With r2SCAN+rVV10, we obtain for BeHI [No. 36] a ΔH_f of -0.4 eV per atom.
With r2SCAN+U+rVV10, we obtain for C7H11NNiO8 [P-1] a ΔH_f of -0.8 eV per atom.
With r2SCAN, we obtain for GaKO₄Sr₂ [No. 63] a ΔH_f of -2.4 eV per atom.
With r2SCAN, we obtain for GePtTe [No. 61] a ΔH_f of -0.5 eV per atom.